DFT results

MoS3 (Pnma, orthorhombic), +2.4% biaxial strain in the (001) plane, other dimensions held by B3LYP => computed energy gap 1.96 eV
Sc5RbTe8 (C2/m, monoclinic), +2% uniaxial strain along [100], other dimensions held by HSE06 => computed energy gap 1.14 eV
AlIn5P6 (C2/m, monoclinic) by r2SCAN => computed energy gap 0.00 eV
Al5Sb3As2 (C2, monoclinic) by DD-RSH-CAM => computed energy gap 1.75 eV
MgCd5STe5 (Pmm2, orthorhombic) by GLLB-SC => computed energy gap 1.68 eV
S (Cmcm, orthorhombic), at 4.5 GPa by HSE06+D3 => computed energy gap 1.43 eV [observed: S (native sulfur, Fddd) at ambient pressure: band gap = 2.6 eV (approximate)]
Ga2Al4FeSc2 (I4/mmm, tetragonal), on the lattice of Sc2FeAl4Si2 by vdW-DF-cx => computed energy gap 0.00 eV
SiH4 (C2/c, monoclinic) by HSE06+D3(BJ) => computed energy gap 7.21 eV